First-principles data

With HSE06+BSE, we obtain for a 2D slab of VTe₂H (space group R3m, #160) (1 monolayer) a binding energy E_b of the lowest-energy direct exciton of 0.430 eV and an energy of the lowest optically active exciton of 1.456 eV.

With HSE06 hybrid DFT, we obtain for a (1 0 0) slab of Sr₂Cu₂CoO₂S₂ (space group I4/mmm, #139) (film thickness 3.8 Å) a magnetic moment per atom of 0.3 μ_B/atom.

Calculations on a Sb atom occupying a Mo lattice site (Sb(Mo)) in W₃MoSe₄Te₄ (space group P-6m2, #187) (substituted fraction x = 1/4) with r2SCAN meta-GGA (remark: doubtful: it includes the strain energy of another functional's geometry) yield a ΔE_sub of 3.8 eV.

With r2SCAN meta-GGA, we obtain for a neutral Zr vacancy (V(Zr)) in ZrNiInSe₃ (space group Cmcm, #63) (36 atoms per supercell) an average outward displacement of the defect's nearest neighbors of 0.051 Å and a maximum atomic displacement in the host lattice of 0.690 Å.

With DFT (PBEsol), we obtain for a Ge atom occupying a Cu lattice site (Ge(Cu)) in Cu₂CdSiS₄ (space group Pmn2₁, #31) (substituted fraction x = 1/8) (remark: doubtful) a ΔE_sub of 2.4 eV.

Calculations on a 2D slab of Hf₂SnS₅Se (space group Cm, #8) (1 monolayer) with DFT-LDA yield a calculated bandgap of 0.6 eV.

Calculations on a (0 1 0) slab of Li₂ZrO₃ (lithium zirconate) (space group Cmmm, #65) (film thickness 4.7 Å) with r2SCAN meta-GGA yield an ionization energy of 6.1 eV.

Calculations on Pd substituting for Ru (site 1 of 3) in Sc6Ru5Fe (space group C2/m) (1 in 10) with r2SCAN meta-GGA yield a mean dopant–neighbour distance over the 8 closest atoms of 2.821 Å and an atomic volume change ΔΩ/Ω_0 of 0.681 %.

Calculations on a sheet of ZrTeS4 (space group P2/m) (1 layer) with HISS+SOC yield a calculated bandgap of 1.9 eV.

Calculations on a F atom occupying an O lattice site (F(O)) (3-fold site) in SrCu₂O₃ (space group Cmmm, #65) (substituted fraction x = 1/18) with SCAN+rVV10 yield a N(E) within ~0.4 eV of E_F of 0.306 states/eV per atom.

Calculations on AuAgCuIn (space group P3m1, #156) with DFT (PBEsol) yield a N(E) within ~0.2 eV of E_F of 0.288 states/eV per atom, a G_H of 27.08 GPa, a VRH Young's modulus of 75.14 GPa, an elastic constant C11 of 132.0 GPa, an elastic constant C12 of 97.37 GPa and an elastic constant C13 of 93.19 GPa.

With r2SCAN meta-GGA, we obtain for Au substituting for Al in MnAl12 (space group Im-3) (8.33% Au) a lattice constant a of 7.427 Å, a mean dopant–neighbour distance over the 11 closest atoms of 2.781 Å and an atomic volume change ΔΩ/Ω_0 of 0.541 %.

With HSE12s, we obtain for a (1 0 0) slab of Sc₂CuGa₂ (space group P4/mbm, #127) (film thickness 6.4 Å) a N(E) within ~0.2 eV of E_F of 0.724 states/eV per atom.

With HSE06 hybrid DFT, we obtain for a (1 1 0) slab of Fe₄IrAl₅ (space group P4/mmm, #123) (film thickness 6.1 Å) a magnetic moment per atom of 1.0 μ_B/atom.

Calculations on a Li atom occupying a Zn lattice site (Li(Zn)) in Zn₃N₂ (zinc nitride) (space group Ia-3, #206) (substituted fraction x = 1/24) with r2SCAN meta-GGA yield a lattice constant a of 9.693 Å, a mean dopant–neighbour distance over the 4 closest atoms of 2.133 Å and an atomic volume change ΔΩ/Ω_0 of -0.715 %.

With DFT (PBEsol), we obtain for Y₂Sc₄P₂As₃Sb (space group Cm, #8) an isotropic aggregate V_P of 5.620 km/s, a transverse acoustic velocity v_T in polycrystalline form of 3.254 km/s and a θ_D from elastic constants of 387.7 K.